First-principles data

Formula  Space group  Case  lab value  Functional  Calculated band-gap energy [eV]
AlBN2  P-4m2, tetragonal  +0.75% [100]/[001] shear strain  -  PBEsol  2.94
Ba2LiAgP2  C2/m, monoclinic  -  -  HSE06  1.20
AlB4N5  R3m, rhombohedral  +1% (0001) biaxial strain  -  DD-PBE0  4.77
wurtzite CdS  -  +1% [0001] uniaxial strain  unstrained CdS (wurtzite, P63mc): band gap 2.45 eV  HSE06  2.19
Ba3BiO  Pm-3m, cubic  -  -  HSE06  0.00
Li5NCl2  Immm, orthorhombic  -  -  HSE06  3.51
In2ZnGeN4  I-4, tetragonal  -  -  HSE06  1.50
CO2  C2, monoclinic  -  -  HSE06  10.10